orthorhombic HfNiGe (hafnium nickel germanide) (space group Pnma, orthorhombic), (010) surface, 9.6 Å thick film
functional: HSE12s
remark: doubtful: it includes the strain energy of another functional's geometry
surface energy per unit area: 2.3 J/m^2

orthorhombic intermetallic Y3Cu2 (110) surface (space group Cmmm, orthorhombic), 8.5 Å thick film
functional: MACE-MPA-0 (machine-learned potential)
surface energy per unit area: 1.0 J/m^2

tetragonal Li2KSbSe4 (100) surface (space group I-42m, tetragonal), 10.5 Å thick film
functional: DFT (PBEsol)
surface energy per unit area: 0.3 J/m^2

tetragonal intermetallic ScZrAl (110) surface (space group I4mm, tetragonal), 11.1 Å thick film
functional: hybrid DFT (HSE06)
remark: doubtful: it includes the strain energy of another functional's geometry
surface energy per unit area: 1.6 J/m^2

Co2Pd6Ni (space group Fmmm), (100) surface, 7.6 Å film
functional: DFT (PBEsol)
surface energy per unit area: 2.1 J/m^2

monoclinic intermetallic PtAg3 (010) surface (space group C2/m, monoclinic), 5.7 Å thick film
functional: EAM (force field)
surface energy per unit area: 1.4 J/m^2

tetragonal intermetallic ScHfCoZn (110) surface (space group P4mm, tetragonal), 9.0 Å thick film
functional: r2SCAN+rVV10
remark: doubtful: it includes the strain energy of another functional's geometry
surface energy per unit area: 2.0 J/m^2

pilsenite (Bi4Te3) (space group R-3m, rhombohedral), (11-20) surface, 4.5 Å thick film
functional: DFT (PBEsol)
surface energy per unit area: 0.3 J/m^2

monoclinic TlNi3O6 (thallium nickel oxide) (space group C2/m, monoclinic), (010) surface, 12.7 Å thick film
functional: r2SCAN+rVV10
remark: doubtful: it includes the strain energy of another functional's geometry
surface energy per unit area: 1.1 J/m^2

orthorhombic Rh2Si (rhodium silicide) (space group Pnma, orthorhombic), (100) surface, 8.0 Å thick film
functional: DFT (PBEsol)
surface energy per unit area: 2.5 J/m^2

Mn6Ge2P (space group P-62m), (10-10) surface, 21.9 Å film
functional: r2SCAN+rVV10
remark: doubtful: it includes the strain energy of another functional's geometry
surface energy per unit area: 2.0 J/m^2

NiCu2 (space group P-3m1), (10-10) surface, 10.8 Å film
functional: hybrid DFT (HSE06)
remark: doubtful: it includes the strain energy of another functional's geometry
surface energy per unit area: 1.7 J/m^2

tetragonal Sc4O5 (scandium oxide) (space group I4/m, tetragonal), (001) surface, 4.3 Å thick film
functional: DFT (PBEsol)
surface energy per unit area: 1.0 J/m^2

orthorhombic intermetallic Sc6FeZn5 (001) surface (space group Immm, orthorhombic), 13.7 Å thick film
functional: MACE-MPA-0 (machine-learned potential)
surface energy per unit area: 1.2 J/m^2

tetragonal intermetallic Ta4NbMo5 (110) surface (space group P4/mmm, tetragonal), 6.8 Å thick film
functional: DFT (r2SCAN)
surface energy per unit area: 3.0 J/m^2

tetragonal YIrPtSi2 (yttrium iridium platinum silicide) (space group P4/nmm, tetragonal), (100) surface, 8.2 Å thick film
functional: PET-MAD-S 1.6 (machine-learned potential)
surface energy per unit area: 1.8 J/m^2

monoclinic Mn2TiS4 (manganese titanium sulfide) (space group C2/m, monoclinic), (010) surface, 8.2 Å thick film
functional: hybrid DFT (HSE06)
remark: doubtful: it includes the strain energy of another functional's geometry
surface energy per unit area: 0.1 J/m^2

InAuNiSn (space group C2/m), (010) surface, 4.1 Å film
functional: SOGGA
remark: doubtful: it includes the strain energy of another functional's geometry
surface energy per unit area: 1.1 J/m^2

monoclinic InAg2Se2S (010) surface (space group Cc, monoclinic), 6.2 Å thick film
functional: DFT (r2SCAN)
surface energy per unit area: 0.4 J/m^2

ZrPd5In4 (space group P4/mmm), (110) surface, 4.7 Å film
functional: hybrid DFT (HSE06)
remark: doubtful: it includes the strain energy of another functional's geometry
surface energy per unit area: 1.0 J/m^2

Cu3Sn (space group P63/mmc), (10-10) surface, 14.3 Å film
functional: hybrid DFT (HSE06)
remark: doubtful: it includes the strain energy of another functional's geometry
surface energy per unit area: 1.0 J/m^2

orthorhombic intermetallic CaNiGa2 (110) surface (space group Cmcm, orthorhombic), 3.7 Å thick film
functional: r2SCAN+SOC
remark: doubtful: it includes the strain energy of another functional's geometry
surface energy per unit area: 1.1 J/m^2

hexagonal intermetallic MoRu2Co (11-20) surface (space group P-6m2, hexagonal), 8.1 Å thick film
functional: DFT (r2SCAN)
surface energy per unit area: 2.5 J/m^2

trigonal intermetallic Ru2CoNi3 (11-20) surface (space group P3m1, trigonal), 5.2 Å thick film
functional: DFT (r2SCAN)
remark: doubtful: it includes the strain energy of another functional's geometry
surface energy per unit area: 2.6 J/m^2

tetragonal intermetallic Ru2RhNi2Al5 (110) surface (space group P4mm, tetragonal), 6.3 Å thick film
functional: PET-OMat-S (machine-learned potential)
surface energy per unit area: 1.8 J/m^2

Ag2GeS2Te (space group Imm2), (010) surface, 11.9 Å film
functional: DFT (PBEsol)
surface energy per unit area: 0.3 J/m^2

tetragonal intermetallic CaZr4Zn5 (110) surface (space group P4/mmm, tetragonal), 4.7 Å thick film
functional: r2SCAN+SOC
remark: doubtful: it includes the strain energy of another functional's geometry
surface energy per unit area: 1.5 J/m^2

rhombohedral VSnO2 (vanadium tin oxide) (space group R-3m, rhombohedral), (11-20) surface, 7.6 Å thick film
functional: CHGNet 0.3.0 (machine-learned potential)
surface energy per unit area: 0.6 J/m^2

orthorhombic LaCuO3 (lanthanum copper oxide) (space group Pbcm, orthorhombic), (110) surface, 7.6 Å thick film
functional: HISS
remark: doubtful: it includes the strain energy of another functional's geometry
surface energy per unit area: 1.1 J/m^2

trigonal CrFe3Sb4 (chromium iron antimonide) (space group P-3m1, trigonal), (10-10) surface, 10.2 Å thick film
functional: HSEsol
remark: doubtful: it includes the strain energy of another functional's geometry
surface energy per unit area: 0.6 J/m^2

monoclinic MoK2O2S2 (001) surface (space group C2/c, monoclinic), 4.1 Å thick film
functional: r2SCAN+rVV10
surface energy per unit area: 0.3 J/m^2

ThOsSi3 (space group I4mm), (100) surface, 6.3 Å film
functional: DFT (r2SCAN)
surface energy per unit area: 1.6 J/m^2